First-principles data

According to r2SCAN on r2SCAN+rVV10 geometries, a surface Mo atom (bonded to 10 Mo, and to Si of the adsorbate; 0.1 Å above the adsorbate-free surface's top heavy atom; one of 2 alike) beside reacted SiH2I2 (split into Si (on Mo), 2 × H (on Mo) and 2 × I (on Mo)) on bare (110)-oriented molybdenum surface (surface coverage 0.89 nm⁻²) (remark: other products may be lower) has a net Bader charge of the molybdenum atom in the ground state of 0.14 e and a Bader charge on Mo in the core-hole state, including the charge of the hole of -0.30 e. According to HSE06 on r2SCAN geometries, an O atom (bonded to 1 In and 2 Ga; 2.64 Å from the defect) at an O vacancy holding one H (charge +1; as H on metal; the missing O was bonded to 3 In and 1 Ga; nearest metals Ga at 1.9 Å, In at 2.2 Å, In at 2.5 Å, In at 2.8 Å and In at 3.2 Å) in amorphous indium-gallium oxide (1:1 In:Ga) (remark: such values missed their lab check; a learned potential made the glass) has a ¹⁷O C_Q of 4.17 MHz. At the r2SCAN with a full core hole level, an O atom (neighbours Ga at 1.88 Å (which has 4 O), Ga at 1.94 Å (5 O), In at 2.12 Å (5 O); 2.93 Å from the defect) at an O vacancy (charge 0; the missing O was bonded to 3 In and 1 Ga; nearest metals Ga at 1.6 Å, In at 1.9 Å, In at 2.4 Å, In at 2.5 Å and In at 3.7 Å) in amorphous In-Ga oxide (In:Ga = 3:1) (remark: such values missed their lab check; a learned potential made the glass) shows an O K-edge XANES onset shift (same atom, with defect minus without) of -0.35 eV and an O K-edge XAS spectral centroid relative to that of the same atom in the absence of the defect of -0.05 eV. At the DFT-PBEsol level, beryllium-doped wurtzite ZnO (25% of cation sites) ((0001) film, εxx = εyy = 0%, single SQS cell (Zn36Be12O48)) (remark: not checked against measurements) shows a piezoelectric coupling coefficient kt^2 of 4.7 %. According to hybrid DFT (HSE06), an Al atom (bonded to 5 O at 1.80 to 1.96 Å; 3.9 Å into the amorphous Al2O3 from the interface) in a stack of Al2O3 on Si(001) (remark: one small model of the interface) has a q_Al (IAO, ground state) of 1.35 e. According to DFT (r2SCAN), an In atom (bonded to 5 O; 3.90 Å from the defect) at an O vacancy holding two H (charge 0; as two H on metals; the missing O was bonded to 2 Ga and 2 Zn; nearest metals Ga at 1.8 Å, Zn at 2.1 Å, Ga at 2.7 Å, Zn at 2.7 Å and Zn at 3.6 Å) in amorphous InGaZnO4 of low density (5.24 g/cm³) (remark: not checked against measurements; a learned potential made the glass; includes a lasting rearrangement of the glass; with the core hole its sign may differ) has an initial-state In 1s core-level binding energy shift relative to the In average in the defect-free film of 0.00 eV and an initial-state In 1s core-level shift (CLS) from the same atom's binding energy in the pristine structure of -0.17 eV. According to DFT-PBEsol, lanthanum-doped wurtzite AlN (8.33% of cation sites) ((0001) epitaxial film, biaxial strain of -3%, alloy modelled by one Al44La4N48 SQS, spatially uniform P reversal passing through hexagonal BN-like layers) (remark: the same calculation in r2SCAN+rVV10 missed its lab check; real films switch at far lower fields) has an Ec (intrinsic, max. path slope, forward) of 57.2 MV/cm and a backward intrinsic coercive field (maximum-slope estimate from the switching path) of 54.3 MV/cm. According to r2SCAN on HSE06 geometries, In on Si's site next to Sn on Si's site in diamond cubic Si (Fd-3m) (charge 0, spin 1/2, about C3v symmetry, nucleus: Si with 4 Si at 2.34 to 2.36 Å, 6.14 Å from the atom with the most spin, mean of 3 alike) (remark: the isotropic part lacks core polarization) has a ²⁹Si a_iso of -10.3 MHz and a ²⁹Si anisotropic HFCC A_aniso (A∥ = A_iso + 2A_aniso) of -3.73 MHz. At the harmonic transition-state theory on r2SCAN+rVV10//rev-vdW-DF2 level, the reaction Ti(CH3CH(CH3)O)3N* + H* → Ti(CH3CH(CH3)O)2N* + CH3CH(CH3)OH* on N/Ti-terminated TiN(100) (remark: the same calculation in rev-vdW-DF2 missed its lab check on barriers; the saddle is only one stage's, and another may be higher; DFT didn't follow the whole path) shows a 200 °C forward rate constant per site at unit coverages, log10(k/s⁻¹) of -5.1, a 300 °C forward rate constant per site at unit coverages, log10(k/s⁻¹) of -2.0, a 400 °C forward rate constant per site at unit coverages, log10(k/s⁻¹) of 0.2 and a log10 of the reverse rate constant in s⁻¹ at 300 °C, per site at unit coverages of 9.1. According to PBE0-D3(BJ)//ωB97X-D3(BJ), the gas-phase dissociation WO2F2 → WOF2 + O (remark: not checked against measurements) has a bond strength (BDE, 0 K) of 7.05 eV. At the RPBE on r2SCAN geometries level, W diffusion by exchange with a vacancy in scandium trialuminide (Pm-3m, cubic) (substituting for Al, as a complex with a vacant Al site) (remark: not checked against measurements) shows a solute–vacancy binding energy (positive = attractive) of 0.13 eV. At the optB88-vdW//rev-vdW-DF2 level, O2 on O/Rh(111) at an O precoverage of 11.9 atoms/nm² (A = 1.01 nm²) (remark: the same calculation in rev-vdW-DF2 missed its lab check on clean surfaces) shows an Ead (negative = bound) of -0.35 eV. According to harmonic transition-state theory on optB88-vdW//rev-vdW-DF2, the reaction SiCl2N(CH3)2* → SiClN(CH3)2* + Cl* on Si-terminated tetragonal MoSi2(112) (remark: the same calculation in rev-vdW-DF2 missed its lab check on barriers) has a lg(k_fwd/s⁻¹) at 200 °C of 10.3, a lg(k_fwd/s⁻¹) at 300 °C of 10.8, a lg(k_fwd/s⁻¹) at 400 °C of 11.1 and a log10 of the reverse rate constant in s⁻¹ at 300 °C, per site at unit coverages of 9.5. According to DFT (r2SCAN), substitutional La on the Ti site in titanium trialuminide (I4/mmm, tetragonal) (chemical-potential range limited by precipitation of the pure elements or by vacancies forming spontaneously, without other compounds as competing phases) (remark: not checked against measurements) has a defect formation energy of dissolved La, Ti-rich chemical potentials, bulk La reference of 2.89 eV and a defect formation energy of dissolved La, Al-rich chemical potentials, bulk La reference of 1.15 eV. According to LC-ωPBE-D3(BJ)/SMD//B3LYP-D4 with no outer waters, the aqueous ligand substitution [TaO(OH)3(H2O)2] + CH4N2O → [Ta(CH4N2O)(OH)5] + H2O (ligand, in any protonation state: urea) (remark: not checked against measurements, and ωB97M-V/SMD's mean absolute error on binding constants is 8.1 log units) has a logarithm of the equilibrium constant (log_10 K) at 25 °C of 3.0. At the r2SCAN+rVV10 level, a free-standing (100) film of 6 cation layers cut from antipolar orthorhombic (Pbca) Hf0.5Zr0.5O2 (indexed on a 10.0 × 5.2 × 5.1 Å cell, Hf and Zr in alternate planes, at -3% biaxial strain, bare) (remark: not checked against measurements; it may have no barrier to the lower form; only metastable; the k-mesh can miss a band edge) shows a two-surface average ionization energy (IE) of 7.64 eV, an E_vac − E_CBM averaged over both faces of 3.58 eV and a calculated band gap Eg (counting any surface states) of 4.07 eV.